Computed values

(100) orthorhombic Ca₃In₂Ge₃ surface (Pnma, No. 62)
functional: r2SCAN
vacuum work function: 3.23 eV

(112) orthorhombic Y₃Al₄ surface (Immm, No. 71)
functional: r2SCAN
vacuum work function: 3.50 eV